{"formula": "AlMn3Zn2", "sg": "#123", "xc": "GGA-PBE", "density of states within about 0.2 eV of the Fermi level [states/eV per atom]": 0.717, "spin polarisation near the Fermi level [%]": -48.68, "largest spin moment on one atom [μB]": 3.021, "shear modulus (Hill average) [GPa]": 60.93, "Young's modulus (Hill average) [GPa]": 155.2, "elastic constant C11 [GPa]": 205.8}
{"formula": "GeSiW", "sg": "#65", "xc": "WC", "density of states within about 0.2 eV of the Fermi level [states/eV per atom]": 0.182}
{"formula": "NiPtSi2(100) slab", "sg": "#31", "case": "film thickness 7.0 Å", "xc": "GGA-PBE", "density of states within about 0.2 eV of the Fermi level [states/eV per atom]": 0.440}
{"formula": "C40 tantalum digermanide(0001) slab", "case": "film thickness 6.8 Å", "xc": "r²SCAN", "density of states within about 0.2 eV of the Fermi level [states/eV per atom]": 0.882}
{"formula": "Li4Mg(100) slab", "sg": "#12", "case": "film thickness 13.7 Å", "xc": "GGA-PBEsol", "density of states within about 0.2 eV of the Fermi level [states/eV per atom]": 0.540}
{"formula": "theta-tantalum nitride(11-20) slab", "case": "film thickness 5.9 Å", "xc": "GGA-PBEsol", "density of states within about 0.2 eV of the Fermi level [states/eV per atom]": 0.582}
{"formula": "TaC", "sg": "F-43m", "xc": "r2SCAN+SOC", "density of states within about 0.2 eV of the Fermi level [states/eV per atom]": 0.323, "mean Fermi velocity [10⁵ m/s]": 7.487}
{"formula": "Al3Cu(10-10) slab", "sg": "#164", "case": "film thickness 4.8 Å", "xc": "PBE+D3(BJ)", "remark": "doubtful: the k-mesh, or the interpolation on it, may be too coarse", "density of states within about 0.2 eV of the Fermi level [states/eV per atom]": 0.198}